{"compound": "Ti2AlSb3", "space_group": "No. 115", "method": "DFT-PBEsol", "room-temperature resistivity [μΩ-cm]": 31.6}
{"compound": "V2NSb", "space_group": "No. 194", "system": "using the V2NAs cell parameters", "method": "DFT-PBEsol", "room-temperature resistivity [μΩ-cm]": 51.3}
{"compound": "Mo2CSi", "space_group": "No. 31", "method": "DFT-r2SCAN", "room-temperature resistivity [μΩ-cm]": 77.9}
{"compound": "LaIrSiP", "space_group": "No. 129", "method": "DFT-PBEsol", "room-temperature resistivity [μΩ-cm]": 35.9}
{"compound": "HfV2Mo3", "space_group": "Cmmm", "method": "DFT-PBEsol", "room-temperature resistivity [μΩ-cm]": 13.9}
{"compound": "Zr3Rh2In3", "space_group": "No. 189", "method": "DFT-r2SCAN", "room-temperature resistivity [μΩ-cm]": 28.3}
{"compound": "TiMo2Ir", "space_group": "No. 216", "method": "DFT-PBEsol", "room-temperature resistivity [μΩ-cm]": 48.5}
{"compound": "TaW", "space_group": "No. 25", "method": "DFT-PBEsol", "room-temperature resistivity [μΩ-cm]": 66.4}
{"compound": "TiRuPdGa", "space_group": "No. 119", "system": "using the ZrRuPdGa cell parameters", "method": "DFT-r2SCAN", "room-temperature resistivity [μΩ-cm]": 31.8}
{"compound": "MgLaNi2Ge2", "space_group": "No. 164", "method": "DFT-PBEsol", "room-temperature resistivity [μΩ-cm]": 49.1}
{"compound": "YRuSi", "space_group": "P4/nmm", "method": "DFT-r2SCAN", "room-temperature resistivity [μΩ-cm]": 42.5}
{"compound": "SrCuIn2Ge", "space_group": "I4mm", "system": "on the lattice of SrAuIn2Ge", "method": "DFT-PBEsol", "room-temperature resistivity [μΩ-cm]": 15.2}